Compound & Case & Functional & Remark & Shortest bond from adsorbate Al to surface Ta [Å] & Shortest bond from adsorbate H to surface Ta [Å] & Al-N bond length within the adsorbate [Å] & C-N bond length within the adsorbate [Å] & Longest Al-H bond length within the adsorbate [Å] \\
\hline
AlH3(N(CH3)3) adsorbed on Al-terminated Al3Ta(110) precovered with 17.9 Ta per nm² & 1.4 nm² cell & rev-vdW-DF2 & a bond is so stretched that an adsorbate may be little more than its pieces; an adsorbed state may be short-lived; it may split as it lands & 2.73 & 1.92 & 2.09 & 1.49 & 1.80 \\